First-principles data

Sr₂FeRuO₆ (P1̄) was studied in r²SCAN, where its maximum local magnetic moment equals 3.77 μ_B and its μ_0M_s equals 0.00 T.

Within GGA-PBE, Zr₂GaN (P6₃/mmc) is found to have a mean atomic volume of 16.3 Å³/atom.